moganite (SiO2), (001) facet, 10.3 Å thick film
functional: r2SCAN meta-GGA
ionization energy: 6.99 eV
experiment: SiO2 (amorphous): ionisation energy = 9.4 eV

Li2CaSiO4 in I-42m, (100) facet, 7.5 Å thick film
functional: r2SCAN meta-GGA
ionization energy: 7.19 eV

ordered In0.8Al0.2P0.8As0.2 in R3m, (11-20) facet, 6.2 Å thick film
functional: DFT (PBE)
ionization energy: 5.37 eV

KMgSb in P4/nmm, (100) surface, 4.8 Å film
functional: vdW-DF-cx
ionization energy: 2.80 eV

brizziite (NaSbO3), (10-11) facet, 4.5 Å thick film
functional: PBE+D3(BJ)
ionization energy: 6.42 eV

InGaNSb in P3m1, (11-20) facet, 3.9 Å thick film
functional: DFT (PBEsol)
ionization energy: 4.96 eV

CuPt-type In0.5Ga0.5P, (11-20) facet, 8.0 Å thick film
functional: r2SCAN meta-GGA
ionization energy: 5.54 eV

ordered Cd0.5Hg0.5Te in P3m1, (11-20) facet, 11.5 Å thick film
functional: rSCAN
ionization energy: 5.43 eV

MgZnPI in P3m1, (11-20) surface, 6.4 Å film
functional: optB88-vdW
ionization energy: 5.25 eV

SnSeS in Imma, (110) surface, 8.0 Å film
functional: revPBE+D3(BJ)
ionization energy: 5.65 eV

C2Si in P3m1, (11-20) surface, 5.9 Å film
functional: r2SCAN+rVV10
ionization energy: 5.22 eV

rhombohedral Bi2Se3, nanosheet, 1L
functional: r2SCAN meta-GGA
ionization energy: 6.17 eV

In2NP in P3m1, (11-20) facet, 7.6 Å thick film
functional: PBE+D3(BJ)
ionization energy: 5.24 eV

Sc2AlN3 in P-3m1, (10-10) surface, 5.4 Å film
functional: PW91
ionization energy: 5.01 eV

ordered Cd0.5Zn0.5S in P3m1, (11-20) facet, 5.9 Å thick film
functional: DFT (PBEsol)
ionization energy: 6.11 eV

PbSn3O8 (lead tin oxide) in Cmmm, (010) facet, 10.4 Å thick film
functional: PBEsol0
ionization energy: 8.68 eV

GaAlNAs in P3m1, (11-20) facet, 7.0 Å thick film
functional: DFT (PBE)
ionization energy: 4.89 eV

ordered Cd0.8Zn0.2S0.6Se0.4 in Imm2, (100) facet, 4.1 Å thick film
functional: DFT-LDA
ionization energy: 6.03 eV

zinc-blende SnC in F-43m, (110) surface, 3.6 Å film, hydrogen-capped
functional: DFT (PBEsol)
ionization energy: 4.99 eV

HgZnSeTe in P3m1, (11-20) surface, 8.6 Å film
functional: DFT (PBE)
ionization energy: 5.38 eV

ordered In0.5Ga0.5S0.5Se0.5 in P3m1, nanosheet, 4-layer-thick film
functional: PBE+D3(BJ)
remark: doubtful
ionization energy: 5.64 eV

Ga6TeSe5, sheet
functional: BLYP
remark: doubtful
ionization energy: 5.27 eV

wolframite InTaO4 in P2/c, (001) facet, 10.4 Å thick film
functional: r2SCAN+rVV10
ionization energy: 7.05 eV

InAlS3 in Cm, sheet, 3 layers
functional: PBE+D3
remark: doubtful
ionization energy: 6.50 eV